When Tl<sub>Cd</sub> in BeCd<sub>3</sub>Se<sub>4</sub> [P-43m] (substituted fraction x = 1/12) is calculated with GGA-PBEsol, the energy of substitution is 1.37 eV.

When Si<sub>Ni</sub> in spinel nickel orthogermanate (substituted fraction x = 1/8) is calculated with r²SCAN+rVV10, the total spin moment m<sub>s</sub> of the cell is 14 μ_B and the largest on-site spin moment is 1.663 μ_B.